Relaxed structures from a DFT study of interstitial H at the Σ5 (310)[001] symmetric tilt grain boundary in diamond-cubic Si

They can include metastable forms and reference structures, such as a clean host or a free molecule. Learned potentials proposed many of the starting structures, and made any amorphous part.

A periodic cell (HSi144, net moment 1 μB), relaxed in r2SCAN:
145
Lattice="5.4442 8.6081 0 -5.4442 8.6081 0 0 0 31.271" pbc="T T T"
Si -1.207 4.092 0.69
Si -1.206 12.702 0.691
Si -3.01 11.15 1.212
Si 2.435 11.148 1.212
Si -2.216 6.134 1.289
Si 3.228 6.136 1.289
Si -0.788 7.909 1.996
Si 4.656 7.911 1.997
Si 0.593 3.689 2.193
Si 0.596 12.297 2.191
Si -2.094 9.699 2.856
Si 3.349 9.699 2.86
Si 1.87 5.438 3.044
Si 1.871 14.046 3.045
Si 0.548 7.185 3.811
Si 0.55 15.793 3.81
Si -0.732 2.744 3.874
Si -0.729 11.349 3.869
Si -3.483 8.88 4.615
Si 1.959 8.879 4.62
Si -2.131 4.508 4.67
Si -2.126 13.112 4.66
Si -0.79 6.264 5.515
Si -0.791 14.869 5.51
Si 0.624 1.94 5.589
Si 0.622 10.55 5.59
Si 1.977 3.678 6.404
Si -2.148 7.986 6.369
Si 3.295 7.977 6.369
Si 1.968 12.29 6.415
Si 0.601 5.406 7.218
Si 0.585 14.021 7.227
Si -0.762 9.675 7.274
Si 4.681 9.665 7.268
Si -3.502 7.119 8.106
Si 1.944 7.114 8.114
Si -2.109 11.42 8.116
Si 3.338 11.411 8.112
Si -0.74 4.538 8.936
Si -4.865 8.817 9.004
Si 0.589 8.818 9.001
Si -0.761 13.166 8.957
Si -2.118 6.23 9.807
Si -3.485 10.549 9.815
Si 1.971 10.546 9.82
Si 3.298 6.253 9.858
Si 0.627 3.69 10.648
Si 0.623 12.289 10.636
Si -0.792 7.948 10.704
Si 4.649 7.969 10.732
Si -2.145 9.69 11.541
Si 1.956 5.378 11.615
Si 3.318 9.739 11.578
Si 2.003 13.96 11.555
Si -0.768 11.462 12.317
Si -0.733 2.901 12.37
Si 0.546 7.069 12.432
Si 0.611 15.637 12.374
Si -3.581 8.798 13.201
Si 1.814 8.866 13.178
Si -2.113 13.086 13.342
Si -2.095 4.577 13.358
Si 0.56 10.622 14.033
Si 0.574 1.941 14.054
Si -0.442 14.512 14.116
Si -0.788 6.35 14.246
H 4.004 7.256 14.629
Si -2.212 8.125 14.956
Si -3.027 11.698 15.035
Si 2.397 11.793 15.019
Si 3 8.395 15.095
Si -1.208 10.172 15.557
Si 4.214 10.295 15.596
Si 0.224 5.866 16.336
Si 0.268 14.444 16.349
Si 1.261 3.837 16.933
Si -3.391 7.419 16.85
Si 1.982 7.439 16.922
Si 1.261 12.418 16.971
Si -0.184 10.647 17.648
Si -0.169 2.077 17.663
Si -1.564 6.267 17.849
Si 3.877 6.291 17.8
Si -4.317 8.869 18.495
Si 1.09 8.867 18.569
Si -2.823 4.512 18.713
Si 2.617 4.537 18.682
Si -1.506 2.77 19.484
Si -1.518 11.388 19.456
Si -0.235 15.818 19.498
Si -0.256 7.199 19.551
Si 1.167 5.444 20.319
Si -2.929 9.687 20.263
Si 2.521 9.684 20.288
Si 1.161 14.055 20.316
Si -0.166 3.687 21.18
Si 3.86 8 21.232
Si -0.174 12.296 21.164
Si -1.608 8.011 21.254
Si 1.186 1.963 22.028
Si 1.183 10.58 22.034
Si -2.945 6.267 22.071
Si 2.514 6.264 22.063
Si -1.552 4.542 22.884
Si -0.203 8.883 22.924
Si 5.244 8.876 22.918
Si -1.55 13.142 22.882
Si -4.306 7.132 23.775
Si 1.145 7.136 23.764
Si -2.902 11.435 23.768
Si 2.54 11.443 23.771
Si -0.2 5.39 24.612
Si 3.895 9.732 24.647
Si -0.204 13.993 24.615
Si -1.548 9.733 24.656
Si 1.185 3.694 25.506
Si -2.93 8.002 25.47
Si 2.514 8.003 25.467
Si 1.185 12.303 25.512
Si -1.585 6.262 26.294
Si 3.855 6.261 26.294
Si -0.171 1.973 26.364
Si -0.17 10.582 26.37
Si -4.276 8.825 27.214
Si 1.17 8.824 27.214
Si 2.52 4.587 27.262
Si 2.523 13.196 27.263
Si -0.229 7.06 28.01
Si -0.23 15.667 28.009
Si -1.511 2.891 28.068
Si -1.512 11.501 28.071
Si -2.831 9.751 28.837
Si 2.614 9.751 28.836
Si 1.131 5.403 29.022
Si 1.132 14.012 29.022
Si -1.555 8.001 29.69
Si 3.89 8.001 29.689
Si -0.173 3.611 29.884
Si -0.173 12.221 29.885
Si -4.19 10.444 30.591
Si 1.255 10.443 30.59
Si -3.394 6.85 30.669
Si 2.05 6.849 30.668
Si -5.199 8.401 31.192
Si 0.246 8.4 31.191

A periodic cell (HSi144), relaxed in r2SCAN:
145
Lattice="5.4442 8.6081 0 -5.4442 8.6081 0 0 0 31.271" pbc="T T T"
Si -0.729 3.428 0.381
Si -0.728 12.034 0.384
Si -2.534 10.485 0.907
Si 2.911 10.485 0.908
Si -1.738 5.469 0.984
Si -1.736 14.077 0.986
Si -0.313 7.247 1.689
Si -0.312 15.856 1.691
Si 1.069 3.028 1.882
Si 1.068 11.631 1.888
Si -1.622 9.035 2.552
Si 3.823 9.036 2.552
Si 2.343 4.777 2.737
Si 2.341 13.385 2.736
Si 1.02 6.523 3.503
Si 1.02 15.131 3.506
Si -0.263 2.088 3.557
Si -0.265 10.69 3.564
Si -3.016 8.219 4.311
Si 2.426 8.22 4.309
Si -1.664 3.846 4.359
Si -1.663 12.454 4.362
Si -0.325 5.604 5.202
Si -0.326 14.213 5.206
Si -4.355 9.896 5.27
Si 1.084 9.888 5.281
Si -1.681 7.322 6.064
Si 3.758 7.323 6.061
Si -3.013 11.632 6.106
Si 2.425 11.631 6.098
Si 1.046 4.752 6.918
Si 5.141 9.026 6.942
Si 1.049 13.361 6.92
Si -0.301 9.015 6.966
Si -3.039 6.457 7.801
Si 2.399 6.459 7.8
Si -1.648 10.761 7.81
Si 3.788 10.759 7.798
Si -0.317 3.896 8.634
Si -0.304 12.508 8.646
Si -4.393 8.176 8.657
Si 1.045 8.16 8.696
Si -1.69 5.59 9.548
Si -3.021 9.892 9.509
Si 2.424 9.893 9.508
Si -1.693 14.201 9.539
Si 1.056 3.018 10.314
Si 1.078 11.632 10.329
Si -0.334 7.308 10.413
Si -0.342 15.948 10.355
Si 2.385 4.696 11.271
Si -1.678 9.058 11.26
Si 3.773 9.075 11.256
Si 2.418 13.3 11.302
Si -0.266 10.817 12.048
Si 1.015 15.038 12.03
Si -0.277 2.231 12.057
Si 1.003 6.394 12.124
Si -3.117 8.142 12.899
Si 2.334 8.145 12.882
Si -1.691 12.443 13.008
Si -1.636 3.889 13.075
Si -0.524 14.365 13.649
Si -4.386 9.904 13.739
Si 1.056 9.899 13.751
Si -0.327 5.669 13.944
Si -1.756 7.44 14.659
Si 3.678 7.486 14.671
Si -2.54 11.041 14.731
Si 2.901 11.049 14.73
H 0.544 13.748 14.735
Si -0.734 9.492 15.259
Si 4.722 9.515 15.26
Si 0.726 5.188 16.021
Si 0.852 13.777 16.358
Si 1.746 3.156 16.627
Si 2.511 6.741 16.552
Si -2.848 6.773 16.629
Si 1.794 11.684 16.695
Si 0.324 1.376 17.342
Si 0.306 9.947 17.352
Si -1.025 5.586 17.568
Si -1.097 14.227 17.568
Si -3.817 8.211 18.234
Si 1.625 8.176 18.22
Si -2.296 3.83 18.428
Si -2.341 12.443 18.395
Si -0.985 2.077 19.183
Si 0.289 6.518 19.249
Si -1.011 10.702 19.166
Si 0.278 15.144 19.233
Si 1.678 4.758 20.036
Si -2.42 9.013 19.987
Si 3.027 8.999 19.971
Si 1.678 13.377 20.023
Si 0.344 3 20.886
Si -1.084 7.33 20.946
Si 0.335 11.618 20.866
Si 4.358 7.327 20.952
Si -3.749 9.893 21.746
Si 1.689 9.896 21.722
Si -2.423 5.587 21.773
Si 3.024 5.582 21.777
Si -1.044 3.857 22.587
Si -5.14 8.199 22.631
Si 0.304 8.204 22.624
Si -1.039 12.463 22.587
Si -3.795 6.454 23.471
Si 1.647 6.456 23.468
Si -2.394 10.761 23.479
Si 3.042 10.76 23.466
Si 0.303 4.711 24.313
Si 0.305 13.316 24.314
Si -1.043 9.054 24.357
Si 4.396 9.055 24.352
Si 1.687 3.019 25.212
Si -2.428 7.327 25.17
Si 3.014 7.327 25.169
Si 1.687 11.623 25.209
Si -1.087 5.584 25.992
Si -1.088 14.192 25.99
Si 0.327 1.3 26.066
Si 0.33 9.906 26.07
Si -3.78 8.149 26.911
Si 1.666 8.148 26.914
Si -2.425 3.913 26.961
Si -2.425 12.523 26.963
Si 0.265 6.386 27.708
Si 0.264 14.995 27.706
Si -1.017 2.217 27.767
Si -1.017 10.826 27.768
Si -2.341 9.08 28.535
Si 3.105 9.079 28.536
Si 1.623 4.731 28.72
Si 1.623 13.338 28.718
Si -1.067 7.328 29.384
Si 4.378 7.327 29.386
Si 0.314 2.942 29.58
Si 0.315 11.551 29.581
Si -3.706 9.773 30.286
Si 1.739 9.773 30.286
Si -2.91 6.18 30.363
Si 2.535 6.18 30.365
Si -4.714 7.731 30.888
Si 0.73 7.731 30.888

A periodic cell (HSi144, net moment 1 μB), relaxed in r2SCAN:
145
Lattice="5.4442 8.6081 0 -5.4442 8.6081 0 0 0 31.271" pbc="T T T"
Si -0.725 3.422 0.381
Si -0.727 12.026 0.385
Si -2.531 10.475 0.909
Si 2.915 10.481 0.902
Si -1.734 5.463 0.984
Si -1.734 14.07 0.985
Si -0.308 7.24 1.692
Si -0.306 15.847 1.691
Si 1.075 3.022 1.885
Si 1.076 11.629 1.886
Si 3.834 9.036 2.544
Si -1.61 9.032 2.557
Si 2.351 4.772 2.74
Si 2.352 13.378 2.739
Si 1.032 6.521 3.506
Si 1.035 15.129 3.505
Si -0.249 2.08 3.564
Si -0.25 10.689 3.568
Si -2.999 8.216 4.317
Si 2.442 8.225 4.298
Si -1.646 3.845 4.361
Si -1.646 12.456 4.362
Si -0.308 5.602 5.21
Si -0.306 14.214 5.207
Si -4.334 9.893 5.28
Si 1.108 9.892 5.283
Si 3.784 7.339 6.041
Si -1.661 7.323 6.072
Si -2.991 11.635 6.106
Si 2.454 11.632 6.107
Si 1.073 4.756 6.924
Si 1.076 13.364 6.922
Si -0.276 9.019 6.968
Si 5.169 9.022 6.961
Si -3.015 6.46 7.814
Si 2.427 6.482 7.768
Si -1.62 10.768 7.807
Si 3.825 10.766 7.809
Si -0.271 12.509 8.65
Si -0.274 3.902 8.66
Si -4.369 8.171 8.691
Si 1.076 8.167 8.697
Si -2.989 9.902 9.509
Si 2.466 9.891 9.515
Si -1.65 14.237 9.485
Si -1.659 5.596 9.557
Si 1.113 3.028 10.345
Si 1.12 11.631 10.335
Si -0.307 7.323 10.415
Si -0.295 15.927 10.407
Si 2.439 4.766 11.205
Si -1.646 9.084 11.256
Si 3.813 9.072 11.268
Si 2.46 13.294 11.311
Si -0.218 2.215 12.085
Si 1.03 6.403 12.119
Si -0.236 10.831 12.052
Si 1.073 15.016 12.099
Si -1.477 12.673 12.835
Si -3.054 8.131 12.882
Si 2.35 8.15 12.886
Si -1.602 3.856 13.077
Si -4.402 9.799 13.79
Si 1.067 9.894 13.756
Si -0.284 5.624 13.939
Si -0.255 14.347 13.927
H -2.322 12.069 14.049
Si -1.721 7.388 14.65
Si 3.677 7.434 14.659
Si 2.905 11.033 14.735
Si -2.651 10.683 15.041
Si -0.686 9.397 15.296
Si 4.673 9.461 15.284
Si 0.723 5.135 16.035
Si 0.713 13.768 16.022
Si -2.921 6.71 16.547
Si 2.515 6.694 16.553
Si 1.727 11.73 16.63
Si 1.664 3.084 16.752
Si 0.239 1.309 17.384
Si 0.325 9.94 17.361
Si -1.082 5.552 17.533
Si -1.087 14.157 17.53
Si -3.849 8.147 18.204
Si 1.617 8.142 18.217
Si -2.366 3.809 18.394
Si -2.355 12.416 18.427
Si -1.078 2.049 19.189
Si 0.242 6.494 19.219
Si -1.034 10.657 19.166
Si 0.238 15.098 19.219
Si 1.64 4.739 20.037
Si -2.455 8.966 19.965
Si 2.978 8.958 19.997
Si 1.636 13.34 20.019
Si 0.296 2.974 20.866
Si -1.115 7.296 20.936
Si 4.334 7.293 20.943
Si 0.304 11.579 20.87
Si -3.786 9.865 21.721
Si 1.649 9.859 21.741
Si -2.457 5.555 21.761
Si 2.988 5.56 21.777
Si -1.075 3.828 22.582
Si -5.167 8.171 22.621
Si 0.264 8.168 22.628
Si -1.074 12.435 22.582
Si -3.821 6.428 23.465
Si 1.618 6.431 23.474
Si -2.431 10.731 23.464
Si 3.016 10.732 23.469
Si 0.274 4.683 24.311
Si 4.374 9.029 24.349
Si 0.277 13.291 24.308
Si -1.079 9.028 24.354
Si 1.662 2.992 25.205
Si -2.456 7.299 25.17
Si 2.991 7.303 25.169
Si 1.663 11.601 25.208
Si -1.108 5.562 25.992
Si -1.107 14.17 25.989
Si 0.306 1.274 26.064
Si 0.305 9.883 26.064
Si -3.799 8.127 26.913
Si 1.647 8.13 26.912
Si -2.445 3.891 26.96
Si -2.445 12.499 26.956
Si 0.249 6.366 27.706
Si 0.247 14.973 27.707
Si -1.031 2.199 27.766
Si -1.033 10.807 27.765
Si -2.353 9.06 28.533
Si 3.091 9.061 28.533
Si 1.613 4.714 28.717
Si 1.611 13.321 28.719
Si -1.075 7.312 29.384
Si 4.368 7.312 29.385
Si 0.307 2.926 29.578
Si 0.303 11.533 29.58
Si -3.709 9.759 30.288
Si 1.734 9.76 30.286
Si -2.916 6.164 30.363
Si 2.528 6.164 30.364
Si -4.719 7.717 30.885
Si 0.726 7.718 30.886

A periodic cell (HSi144, net moment 1 μB), relaxed in r2SCAN:
145
Lattice="5.4442 8.6081 0 -5.4442 8.6081 0 0 0 31.271" pbc="T T T"
Si -0.492 4.206 0.509
Si -0.493 12.814 0.509
Si -2.297 11.262 1.033
Si 3.147 11.262 1.032
Si -1.502 6.248 1.109
Si 3.942 6.248 1.109
Si -0.075 8.024 1.817
Si -0.074 16.632 1.816
Si 1.306 3.801 2.013
Si 1.305 12.41 2.013
Si -1.383 9.812 2.68
Si 4.061 9.812 2.677
Si -2.863 5.552 2.863
Si 2.581 5.553 2.864
Si -4.185 7.298 3.631
Si 1.259 7.298 3.633
Si -0.022 2.857 3.692
Si -0.022 11.466 3.692
Si -2.775 8.993 4.439
Si 2.671 8.994 4.437
Si -1.422 4.619 4.487
Si -1.422 13.229 4.488
Si -0.084 6.375 5.334
Si -0.082 14.987 5.332
Si -4.114 10.663 5.41
Si 1.332 10.663 5.408
Si -1.442 8.093 6.192
Si 4.005 8.097 6.191
Si -2.769 12.404 6.233
Si 2.675 12.404 6.233
Si 1.294 14.134 7.047
Si -0.055 1.179 7.093
Si 1.291 5.524 7.05
Si -0.056 9.784 7.087
Si -1.403 2.924 7.937
Si -2.796 7.23 7.936
Si 2.647 7.23 7.928
Si -1.4 11.527 7.932
Si -0.056 4.668 8.781
Si -4.153 8.932 8.825
Si 1.292 8.933 8.817
Si -0.056 13.274 8.77
Si -2.767 10.663 9.638
Si 2.67 10.661 9.638
Si -1.44 6.363 9.677
Si 3.998 6.354 9.662
Si 1.332 3.791 10.461
Si -0.083 8.082 10.534
Si 1.331 12.411 10.455
Si -0.092 16.672 10.529
Si -2.77 5.467 11.434
Si 2.662 5.479 11.421
Si -1.405 9.849 11.378
Si 4.008 9.811 11.378
Si -0.018 2.942 12.156
Si -4.19 7.163 12.24
Si 1.256 7.174 12.242
Si -0.026 11.624 12.173
Si -2.87 8.927 12.987
Si 2.562 8.925 13.034
Si -1.361 4.596 13.159
Si -1.389 13.286 13.182
Si -4.144 10.661 13.874
Si 1.34 10.747 13.855
Si -0.054 6.342 14.029
Si -0.077 15.058 14.07
Si -1.657 7.931 14.683
Si 3.939 8.229 14.776
Si -2.338 11.88 14.836
Si 3.187 11.835 14.86
H -0.688 9.042 15.284
Si -0.485 1.658 15.382
Si -0.372 10.706 15.433
Si 0.951 5.976 16.151
Si 0.933 14.549 16.16
Si -2.717 7.471 16.693
Si 2.76 7.527 16.669
Si 1.957 3.938 16.761
Si 2.021 12.558 16.761
Si 0.541 2.153 17.458
Si 0.601 10.824 17.531
Si -0.83 6.391 17.663
Si -0.853 14.979 17.662
Si -3.589 8.983 18.313
Si 1.86 8.973 18.33
Si -2.081 4.639 18.524
Si -2.122 13.233 18.516
Si -0.782 2.876 19.283
Si 0.497 7.326 19.343
Si -0.787 11.508 19.306
Si 0.494 15.928 19.328
Si 1.886 5.554 20.14
Si -2.193 9.791 20.08
Si 3.251 9.791 20.089
Si 1.896 14.166 20.132
Si 0.555 3.793 20.988
Si 0.559 12.416 21
Si -0.861 8.121 21.059
Si 4.59 8.119 21.054
Si -3.528 10.683 21.841
Si 1.912 10.686 21.843
Si -2.205 6.379 21.88
Si 3.242 6.379 21.879
Si -0.825 4.646 22.698
Si -4.915 8.991 22.739
Si 0.526 8.994 22.74
Si -0.823 13.261 22.709
Si -3.571 7.246 23.585
Si 1.872 7.247 23.582
Si -2.176 11.549 23.584
Si 3.266 11.55 23.585
Si 0.525 5.5 24.425
Si 0.526 14.111 24.435
Si -0.822 9.845 24.471
Si 4.622 9.844 24.467
Si 1.909 3.805 25.323
Si -2.203 8.115 25.287
Si 3.24 8.115 25.285
Si 1.91 12.413 25.326
Si -0.861 6.372 26.109
Si -0.863 14.983 26.113
Si 0.553 2.086 26.184
Si 0.553 10.694 26.186
Si -3.552 8.936 27.031
Si 1.892 8.936 27.031
Si -2.199 4.7 27.079
Si -2.2 13.308 27.079
Si 0.493 7.172 27.827
Si 0.492 15.781 27.829
Si -0.789 3.003 27.887
Si -0.79 11.612 27.888
Si -2.111 9.864 28.656
Si 3.334 9.864 28.655
Si 1.852 5.515 28.839
Si 1.852 14.123 28.839
Si -0.835 8.112 29.507
Si 4.609 8.113 29.509
Si 0.545 3.725 29.703
Si 0.545 12.334 29.703
Si -3.472 10.555 30.41
Si 1.971 10.555 30.409
Si -2.676 6.962 30.487
Si 2.768 6.961 30.487
Si -4.481 8.513 31.012
Si 0.963 8.512 31.011

A periodic cell (HSi144, net moment 1 μB), relaxed in r2SCAN:
145
Lattice="5.4442 8.6081 0 -5.4442 8.6081 0 0 0 31.271" pbc="T T T"
Si -0.738 3.41 0.374
Si -0.738 12.018 0.375
Si -2.543 10.466 0.898
Si 2.902 10.466 0.897
Si -1.751 5.45 0.973
Si -1.748 14.06 0.975
Si -0.325 7.224 1.678
Si -0.32 15.836 1.682
Si 1.059 3.004 1.878
Si 1.06 11.612 1.879
Si -1.631 9.012 2.543
Si 3.814 9.015 2.544
Si 2.335 4.755 2.729
Si 2.336 13.362 2.73
Si 1.006 6.497 3.493
Si 1.013 15.107 3.498
Si -0.268 2.061 3.558
Si -0.268 10.665 3.555
Si -3.02 8.194 4.305
Si 2.414 8.191 4.295
Si -1.669 3.822 4.356
Si -1.668 12.425 4.351
Si -0.328 5.577 5.202
Si -0.33 14.18 5.197
Si -4.361 9.863 5.275
Si 1.085 9.864 5.273
Si 3.742 7.283 6.041
Si -1.687 7.295 6.059
Si -3.013 11.605 6.1
Si 2.428 11.604 6.1
Si 1.048 4.723 6.918
Si 5.121 8.969 6.931
Si 1.047 13.333 6.917
Si -0.301 8.989 6.956
Si -3.036 6.428 7.801
Si 2.401 6.432 7.8
Si -1.641 10.735 7.803
Si 3.799 10.718 7.793
Si -0.294 3.844 8.637
Si -4.425 8.122 8.659
Si 1.057 8.149 8.682
Si -0.306 12.488 8.651
Si -1.66 5.548 9.523
Si -3.067 9.859 9.452
Si 2.439 9.867 9.51
Si -1.686 14.186 9.546
Si 1.093 3.005 10.342
Si 1.145 11.66 10.301
Si -0.294 7.232 10.371
Si -0.326 15.898 10.409
Si -1.885 8.758 11.114
Si 2.437 4.684 11.306
Si 3.792 9.056 11.254
Si 2.458 13.313 11.306
H -1.006 9.938 11.79
Si -0.256 2.208 12.06
Si 1.033 6.39 12.124
Si 0.97 14.942 12.13
Si 0.024 11.191 12.246
Si -3.169 8.059 12.913
Si 2.347 8.156 12.879
Si -1.606 3.87 13.075
Si -1.644 12.549 13.129
Si -4.368 9.878 13.738
Si 1.141 9.925 13.801
Si -0.299 5.66 13.935
Si -0.35 14.311 13.977
Si -1.723 7.442 14.633
Si 3.697 7.494 14.664
Si -2.528 11.023 14.717
Si 2.969 11.059 14.774
Si -0.714 9.492 15.232
Si 4.747 9.506 15.274
Si 0.737 5.186 16.017
Si 0.729 13.806 16.023
Si -2.9 6.746 16.539
Si 2.532 6.749 16.55
Si 1.751 3.142 16.617
Si 1.738 11.764 16.631
Si 0.332 1.369 17.345
Si 0.31 9.976 17.324
Si -1.065 5.587 17.521
Si -1.068 14.208 17.528
Si -3.813 8.184 18.199
Si 1.614 8.189 18.198
Si -2.346 3.844 18.386
Si -2.339 12.45 18.374
Si -1.023 2.092 19.146
Si -1.022 10.7 19.143
Si 0.256 6.53 19.207
Si 0.262 15.142 19.21
Si 1.657 4.765 19.998
Si -2.429 9.003 19.959
Si 3.01 9.004 19.954
Si 1.657 13.377 20.009
Si 0.317 3.009 20.85
Si 0.318 11.616 20.849
Si -1.096 7.328 20.927
Si 4.347 7.331 20.924
Si 3.003 5.587 21.745
Si -3.771 9.896 21.709
Si 1.674 9.896 21.709
Si -2.442 5.59 21.753
Si -1.061 3.858 22.566
Si -5.157 8.204 22.607
Si 0.29 8.202 22.607
Si -1.062 12.465 22.563
Si 1.633 6.454 23.448
Si -3.814 6.457 23.452
Si -2.418 10.76 23.45
Si 3.027 10.761 23.451
Si 0.286 4.71 24.294
Si -1.063 9.054 24.334
Si 4.38 9.054 24.335
Si 0.285 13.317 24.294
Si 1.669 3.014 25.191
Si -2.446 7.325 25.153
Si 2.999 7.324 25.151
Si 1.669 11.623 25.19
Si -1.103 5.581 25.975
Si -1.104 14.189 25.975
Si 0.311 1.295 26.051
Si 0.311 9.903 26.05
Si -2.442 3.908 26.945
Si -3.795 8.144 26.897
Si 1.649 8.144 26.896
Si -2.442 12.516 26.946
Si 0.25 6.38 27.693
Si 0.249 14.988 27.692
Si -1.033 2.211 27.753
Si -1.033 10.819 27.753
Si -2.354 9.071 28.522
Si 3.09 9.071 28.521
Si 1.608 4.723 28.705
Si 1.607 13.331 28.704
Si -1.08 7.319 29.373
Si 4.364 7.319 29.373
Si 0.301 2.932 29.568
Si 0.301 11.54 29.569
Si -3.717 9.761 30.275
Si 1.726 9.761 30.274
Si -2.922 6.168 30.351
Si 2.524 6.168 30.353
Si -4.727 7.719 30.878
Si 0.717 7.718 30.877

A periodic cell (HSi144, net moment 1 μB), relaxed in r2SCAN:
145
Lattice="5.4442 8.6081 0 -5.4442 8.6081 0 0 0 31.271" pbc="T T T"
Si -0.723 3.423 0.392
Si -0.721 12.035 0.391
Si -2.526 10.487 0.912
Si 2.914 10.482 0.916
Si -1.73 5.466 0.997
Si -1.731 14.075 0.994
Si -0.304 7.244 1.702
Si -0.309 15.854 1.698
Si 1.074 3.022 1.895
Si 1.074 11.63 1.898
Si -1.614 9.038 2.552
Si 3.822 9.031 2.56
Si 2.348 4.774 2.745
Si 2.346 13.384 2.747
Si 1.027 6.519 3.52
Si 1.024 15.131 3.511
Si -0.267 2.081 3.567
Si -0.256 10.689 3.577
Si -3.014 8.228 4.3
Si 2.434 8.217 4.328
Si -1.659 3.846 4.371
Si -1.658 12.452 4.369
Si -0.323 5.604 5.219
Si -0.319 14.212 5.214
Si -4.363 9.886 5.278
Si 1.095 9.89 5.298
Si -1.68 7.34 6.045
Si 3.768 7.32 6.081
Si -3.028 11.626 6.095
Si 2.438 11.633 6.117
Si 1.053 4.748 6.936
Si 1.055 13.363 6.929
Si -0.299 9.017 6.976
Si 5.153 9.016 6.975
Si -3.035 6.484 7.778
Si 2.405 6.456 7.82
Si -1.675 10.754 7.794
Si 3.806 10.76 7.819
Si -0.345 12.505 8.618
Si -0.286 3.886 8.672
Si -4.387 8.171 8.709
Si 1.054 8.16 8.707
Si -1.659 5.629 9.484
Si -3.004 9.894 9.534
Si 2.429 9.9 9.519
Si -1.682 14.211 9.564
Si 1.014 11.603 10.275
Si 1.101 3.03 10.373
Si -0.307 7.306 10.438
Si -0.353 15.964 10.415
Si 2.202 13.441 10.994
Si 2.454 4.694 11.331
Si -1.642 9.062 11.277
Si 3.765 9.106 11.284
Si -0.198 2.183 12.113
Si 1.05 6.39 12.144
Si -0.231 10.819 12.081
Si 0.97 15.047 12.113
H -2.427 4.29 12.341
Si -3.048 8.093 12.907
Si 2.375 8.133 12.927
Si -1.601 12.461 13.089
Si -1.326 3.754 13.437
Si -4.327 9.825 13.78
Si 1.122 9.903 13.772
Si -0.192 5.695 14.038
Si -0.284 14.231 13.957
Si -1.692 7.427 14.678
Si 3.74 7.392 14.678
Si -2.504 11.015 14.745
Si 2.982 10.943 14.878
Si 4.783 9.397 15.309
Si -0.686 9.483 15.269
Si 0.779 13.764 16.036
Si 0.809 5.187 16.102
Si -2.867 6.715 16.571
Si 2.599 6.726 16.608
Si 1.782 3.117 16.65
Si 1.767 11.722 16.7
Si 0.363 1.334 17.372
Si 0.332 9.947 17.368
Si -1.03 5.568 17.562
Si -1.008 14.169 17.558
Si -3.776 8.157 18.232
Si 1.656 8.173 18.236
Si -2.304 3.822 18.432
Si -2.302 12.424 18.405
Si -0.984 2.067 19.179
Si 0.295 6.513 19.242
Si -0.994 10.674 19.185
Si 0.305 15.113 19.243
Si 1.694 4.746 20.027
Si -2.399 8.98 19.996
Si 3.043 8.99 19.993
Si 1.696 13.355 20.051
Si 0.354 2.991 20.88
Si 0.35 11.597 20.884
Si -1.06 7.311 20.961
Si 4.38 7.31 20.95
Si -3.74 9.878 21.742
Si 1.706 9.881 21.745
Si -2.406 5.574 21.79
Si 3.034 5.571 21.775
Si -1.027 3.841 22.595
Si -5.129 8.188 22.635
Si 0.321 8.189 22.641
Si -1.032 12.45 22.594
Si -3.784 6.445 23.483
Si 1.664 6.442 23.478
Si -2.388 10.748 23.48
Si 3.058 10.75 23.483
Si 0.316 4.699 24.323
Si 0.313 13.307 24.322
Si -1.034 9.044 24.364
Si 4.409 9.042 24.363
Si 1.697 3.006 25.219
Si -2.419 7.318 25.182
Si 3.026 7.315 25.18
Si 1.697 11.616 25.219
Si -1.077 5.575 26
Si -1.077 14.182 26.002
Si 0.338 1.289 26.077
Si 0.338 9.899 26.078
Si -3.769 8.141 26.924
Si 1.675 8.14 26.922
Si -2.417 3.907 26.971
Si -2.417 12.513 26.971
Si 0.272 6.379 27.717
Si 0.274 14.987 27.717
Si -1.01 2.21 27.775
Si -1.008 10.818 27.777
Si -2.331 9.074 28.546
Si 3.112 9.073 28.544
Si 1.631 4.723 28.728
Si 1.633 13.332 28.73
Si -1.059 7.321 29.395
Si 4.386 7.322 29.393
Si 0.319 2.937 29.589
Si 0.322 11.546 29.59
Si -3.699 9.769 30.294
Si 1.745 9.767 30.294
Si -2.902 6.175 30.375
Si 2.543 6.175 30.372
Si -4.707 7.727 30.897
Si 0.738 7.724 30.898
